DFT results

We ran TASK on a near-interface Si vacancy at SiO2 on Si(001) (model 3) (8.8 Å from interface 2 into the Si, bonded to 4 Si atoms) (remark: one site in one model; the defect moves or rebonds away from this site; the same calculation in HSE06 missed its lab check) and found that its E(0/-1) − E_V, with E_V of Si is 0.52 eV.
We ran TASK on a Si dangling bond (backed by three Si, a model of the Pb1 centre) with N in place of the Si near the interface of Si4O5N2 on Si(001) (1.1 Å into the Si from interface 2) (remark: one site in one model; one charge is only metastable; the same calculation in HSE06 missed its lab check) and found that its E(+1/0) − E_V, with E_V of Si is -1.70 eV.
When Si dangling bond with two Si and one O back bonds near the Si(001)/Al2O3 interface (0.6 Å into the silicon from its upper (001) interface with Al2O3 (interface 1)) is calculated with HSE06 (remark: one site in one model; this method failed its lab check), the E(+1/0) − E_V, with E_V of Si is 0.58 eV, the distance of the (+1/0) trap level below E_C of Si is 0.55 eV, the Fermi level above the amorphous Al2O3 VBM at which charge states +1 and 0 have equal formation energy is 2.77 eV, the separation between the amorphous Al2O3 conduction-band edge and the +1/0 trap level, E_C − E_t is 2.67 eV, the E(0/-1) − E_V, with E_V of Si is 0.94 eV and the distance of the (0/-1) trap level below E_C of Si is 0.18 eV.
We ran TASK on an N dangling bond (backed by two Si) near the interface of Si2N2O on Si(001) (4.6 Å into the amorphous Si2N2O from interface 1) (remark: one site in one model; one charge is only metastable; the same calculation in HSE06 missed its lab check) and found that its E(0/-1) − E_V, with E_V of Si is -0.69 eV.
When threefold-coordinated Si atom bonded to two Si and one O, close to the interface of HfO2/SiO2 on Si(001) (0.6 Å into the silicon from its upper (001) interface with SiO2 (interface 1)) is calculated with r²SCAN (remark: one site in one model; one charge is only metastable; the same calculation in HSE06 failed its lab check), the E(0/-1) − E_V, with E_V of Si is 1.07 eV.
We ran HISS on an O vacancy near the interface of Hf0.5Zr0.5O2/SiO2 on the (001) surface of Si (1.7 Å into the amorphous SiO2 from interface 3, the second interface of SiO2 with Hf0.5Zr0.5O2, at a site bonded to 2 Si) (remark: one site in one model; not converged with the cell's size; the same calculation in HSE06 missed its lab check) and found that its E(+2/0) − E_V, with E_V of Si is 0.23 eV.
When H_i close to the Si(001)–HfO2 boundary (7.9 Å into the Si from interface 2, the lower (001) face of Si against HfO2, bonded to 2 Si at charge +1, bonded to 1 Si at charge -1) is calculated with TASK (remark: one site in one model; a metastable level in HSE06; its depth differs with its charge; the same calculation in HSE06 missed its lab check), the E(+1/0) − E_V, with E_V of Si is 0.67 eV.
We ran TASK on a single Si vacancy in the near-interface region of Si3N4 on (001)-oriented Si (5.5 Å from interface 2 into the Si, bonded to 4 Si atoms) (remark: one site in one model; the same calculation in HSE06 missed its lab check) and found that its E(0/-1) − E_V, with E_V of Si is 0.94 eV.